Simulation summary

Hf2TiSe3S3 (space group P1) (at 1.5 GPa) was studied in DFT-LDA, where its volume equals 20.4 Å³ per atom. V5Al (space group Cmmm) (at 20 GPa) was studied in HSE06 hybrid DFT, where its volume equals 12.3 Å³ per atom.